Simulation summary

[r²SCAN] D019 WCo3(0001) (P63/mmc): ΔE_ads(CO) at the r²SCAN level = -2.04 eV
[the study of a defect (r2SCAN+rVV10, against HSE06's band edges)] NbS2I2 (C2/m), H_i: defect formation energy for a midgap Fermi level, minimized over the allowed atomic chemical potentials = 1.67 eV
[r2SCANh] Hf12N15H (R3): atomic volume = 10.9 Å³/atom
[r²SCAN] La4NiN2(012) (Cmcm): surface energy σ = 0.65 J m-2